| crystal | space group | system | functional | remark | electron affinity [eV] |
|---|---|---|---|---|---|
| Mo2S3Te | - | sheet | DFT-PBEsol | doubtful | 3.58 |
| beta-NaFeO2-type zinc germanium nitride | - | (010)-oriented surface, slab thickness = 9.6 Å | HSE06@PBE | - | 3.97 |
| PZT 50/50 | Amm2 | (010)-oriented surface, slab thickness = 12.0 Å | DFT-PBEsol | - | 3.13 |
| 4H-germanium | P6_3/mmc | (0001)-oriented surface, 13.1-Å-thick slab passivated with hydrogen | DFT-PBE | - | 4.11 |
| Mg2Cl3Br | P-6m2 | (11-20)-oriented surface, slab thickness = 10.8 Å | PBE+D3(BJ) | - | 3.58 |
| Sn3GeSSe7 | Pm | sheet, 1 layer | PBE+D3(BJ) | doubtful | 5.41 |
| Hf2ZrS6 | - | 2D sheet | DFT (LDA) | - | 5.48 |
| Cs2PdI6 | I4/mmm | (100)-oriented surface, slab thickness = 18.5 Å | DFT (r2SCAN) | - | 5.47 |